Simulation summary

metathesis reaction TiCl4 + SiH2Cl2 → TiHCl3 + SiHCl3 in the gas phase
functional: PW6B95-D3(BJ)//ωB97X-D3(BJ)
remark: not checked against measurements; part of the path wasn't followed, so the barrier may be higher
enthalpy barrier at 298 K for the singlet channel relative to the free reactants: 102.0 kJ/mol

the gas-phase silylation Rh(C2H4)2(acac) + Si2H6 → Rh(C2H4)2(SiH3) + SiH3OC(CH3)(CHC(CH3)(O)), acac: acetylacetonate
functional: ωB97M-V//ωB97X-D3(BJ)
remark: not checked against measurements; a far lower saddle may exist
enthalpy of the singlet transition state for step 1 of 2 relative to the separated reactants at 298 K: 50.0 kJ/mol

metathesis reaction BCl3 + AlH3 → BHCl2 + AlH2Cl in the gas phase
functional: PBE0-D3(BJ)//ωB97X-D3(BJ)
remark: not checked against measurements
enthalpy of the singlet transition state for step 2 of 2 relative to the separated reactants at 298 K: -102.9 kJ/mol

the gas-phase ligand exchange Pt(acac)2 + Si2H6 → PtH(acac) + CH3C(O)CHC(CH3)OSiH2SiH3, acac: acetylacetonate
functional: PBE0-D3(BJ)//ωB97X-D3(BJ)
remark: not checked against measurements
enthalpy of the singlet transition state for step 1 of 2 relative to the separated reactants at 298 K: 90.3 kJ/mol

oxidative addition reaction RhCl3 + SiH4 → RhH(SiH3)Cl3 in the gas phase
functional: r2SCAN-D4//ωB97X-D3(BJ)
remark: the same calculation in ωB97M-V missed its lab check on activation energies; a ground state's spin is unsure
enthalpy of the singlet transition state for step 1 of 2 relative to the separated reactants at 298 K: -54.0 kJ/mol

gas-phase silylation Ir(acac)(CO)2 + SiH2Cl2 → Ir(SiHCl2)(CO)2 + Hacac, Hacac: acetylacetone (enol), acac: acetylacetonate
functional: ωB97M-V//ωB97X-D3(BJ)
remark: not checked against measurements
enthalpy of the singlet transition state for step 1 of 2 relative to the separated reactants at 298 K: 46.5 kJ/mol

gas-phase reaction between MoO2F2 and HCHO yielding the addition product Mo(HCOO)(OH)F2
functional: CCSD(T)//ωB97X-D3(BJ)
remark: not checked against measurements; its basis overbinds saddles with such heavy atoms, so the barrier is probably too low
enthalpy of the singlet transition state for step 2 of 2 relative to the separated reactants at 298 K: 179.3 kJ/mol

homogeneous gas reaction GeH4 + GeH2 → GeH3GeH3 (bond insertion)
functional: CCSD(T)//ωB97X-D3(BJ)
remark: the same calculation in ωB97M-V missed its lab check on activation energies; part of the path wasn't followed, so the barrier may be higher; its basis overbinds saddles with such heavy atoms, so the barrier is probably too low
enthalpy barrier at 298 K for the singlet channel relative to the free reactants: -28.3 kJ/mol